Computed values

- CaLa2Zn (P4/mmm), +1.6% biaxial strain in the (100) plane: PET-OMat-S (machine-learned potential) lowest optical phonon frequency at Γ (imaginary shown as negative) 70.38 1/cm
- Mg3Sc (P63/mmc): r²SCAN density of electronic states g(E) within roughly 0.2 eV on either side of the Fermi level 0.882 states/eV per atom
- Ti3Co2Ni3 (P-62m, hexagonal): GGA-PBEsol lowest optical phonon frequency at Γ (imaginary shown as negative) 125.7 1/cm
- Co2Al2Si (P-3m1, trigonal), +2% uniaxial deformation along [0001], cell otherwise fixed: GGA-PBEsol density of electronic states g(E) within roughly 0.2 eV on either side of the Fermi level 0.616 states/eV per atom, E_strained − E_unstrained 4.560 meV atom⁻¹, uniaxial normal stress (compression negative) 5.661 GPa
- AuMg5 (P-62m, hexagonal): MS-B86bl mean atomic volume 20 Å³ per atom
- scheelite-type scandium vanadate (I4_1/a, tetragonal), +0.75% isotropic strain within the (001) plane: r²SCAN relative change in the (001) interplanar spacing -0.694 %
- LuGa2AlO6 (R-3, rhombohedral): GGA-PBEsol second-order elastic constant C13 80.72 GPa, second-order elastic constant C33 270.5 GPa, second-order elastic constant C44 69.68 GPa, Hill-averaged Poisson ratio 0.273, v_L (polycrystal) 6.697 km s⁻¹, polycrystalline transverse sound velocity 3.744 km s⁻¹
- CsInS2 (I-4m2, tetragonal): SG4 mean atomic volume 29 Å³ per atom